Q: What does r2SCAN give for NdCo4B in P6/mmm, hexagonal?
A: The ρ is 8.47 g/cc, the ΔE vs. competing phases is 77 meV/atom and the N(E_F) is 0.52 per eV per atom.

Q: What does r2SCAN+rVV10 give for Pb6Se5 in C2/m, monoclinic?
A: The ρ is 8.28 g/cc, the ΔE vs. competing phases is 110 meV/atom, the cohesive energy per atom is 3.42 eV/atom and the N(E_F) is 0.08 per eV per atom.

Q: What does r2SCAN give for Sc5Pt2Sb in I4/mcm, tetragonal?
A: The ρ is 7.25 g/cc, the ΔE vs. competing phases is 24 meV/atom, the cohesive energy per atom is 5.29 eV/atom and the N(E_F) is 0.73 per eV per atom.

Q: What does r2SCAN give for RuBe2 in P63/mmc, hexagonal?
A: The ρ is 6.97 g/cc, the ΔE vs. competing phases is 91 meV/atom, the cohesive energy per atom is 4.97 eV/atom and the N(E_F) is 0.61 per eV per atom.

Q: What does r2SCAN+rVV10 give for Ag2ZnSiS4 in I-4, tetragonal?
A: The ρ is 4.44 g/cc, the ΔE vs. competing phases is -13 meV/atom and the cohesive energy per atom is 3.75 eV/atom.
When Ag2ZnSiS4 (monoclinic, Pc) is measured, the density is 4.366 g/cm³ (calculated from X-ray cell).

Q: What does r2SCAN give for SnGe4O9 in C2, monoclinic?
A: The ρ is 5.13 g/cc, the ΔE vs. competing phases is 73 meV/atom and the cohesive energy per atom is 4.86 eV/atom.

Task: estimate the r2SCAN result for Ca2Ti3O8 in C2/m, monoclinic.
Answer: ρ 3.66 g/cc, ΔE vs. competing phases 9 meV/atom and cohesive energy per atom 6.56 eV/atom

Task: estimate the r2SCAN+rVV10 result for Cd2Sn2Sb3P in C2.
Answer: ρ 5.59 g/cc, ΔE vs. competing phases 17 meV/atom and cohesive energy per atom 2.73 eV/atom